DFT results

* OV⁰ in 3C-SiC with back C at (−1, −1, −1)% strain: r2SCAN with broken-symmetry determinants zero-spin state above the triplet 0.12 eV